Computed values

Compound  System  Theory  Remark  Result
monoclinic hafnium(IV) oxide  Be at an interstitial site, lowest-energy structure on the migration pathway  DFT-PBEsol  a rival form or path lies close; not checked against measurements  lowest of the three principal elastic dipole components, charge +2, Fermi level pinned to the VBM (positive = lattice dilation) -4.5 eV; second-largest principal value of the elastic dipole tensor P_ij at q = +2 with the Fermi level at the valence band edge (positive sign for expansion) 1.7 eV; highest principal component of the elastic dipole tensor, P_max (charge state +2, Fermi level at the valence band maximum, positive for expansion of the host) 13.1 eV
(2×1)-reconstructed silicon (100) surface with one hydrogen atom bonded to each dimer atom  one impact of a neutral 50 eV Ar atom, incident along the normal, on a line that passes 1.92 Å from Si 1.2 Å below the top and 0.14 Å from Si 2.5 Å below the top, slab at 0 K, depths below the host's highest atom, negative above it  r²SCAN molecular dynamics  one trajectory, not a mean  kinetic energy of the projectile at t = 0.8 fs 50.02 eV; kinetic energy of the projectile at t = 5 fs 49.97 eV; kinetic energy of the projectile at t = 9.2 fs 49.81 eV; kinetic energy of the projectile at t = 13.4 fs 49.18 eV; kinetic energy of the projectile at t = 17.7 fs 46.91 eV; kinetic energy of the projectile at t = 22.1 fs 40.97 eV
gas-phase dissociative electron attachment e⁻ + AlH(SiMe3) → AlH⁻ + SiMe3  -  ωB97M-V//ωB97X-D3(BJ)  not checked against measurements  thermochemical threshold E_th(0 K) 1.33 eV
the reaction CH3NH2* → CH3* + NH2* on Co/Si-terminated CoSi2(110)  -  harmonic transition-state theory on optB88-vdW//rev-vdW-DF2  the same calculation in rev-vdW-DF2 missed its lab check on barriers  log10 of the rate constant of the forward reaction in s⁻¹ at 200 °C -6.8; log10 of the rate constant of the forward reaction in s⁻¹ at 300 °C -3.4; log10 of the rate constant of the forward reaction in s⁻¹ at 400 °C -0.9; 300 °C reverse rate constant per site at unit coverages, log10(k/s⁻¹) -10.3; log10 of the reaction probability per gas-surface collision at 300 °C -10.0